First-principles data

| crystal | space group | functional | largest Stoner factor |
|---|---|---|---|
| trigonal Sc2Zr3Te6 | P-31m, #162 | linear response in LDA | 0.54 |
| CaNiBN | P4/nmm | linear response in LDA | 0.40 |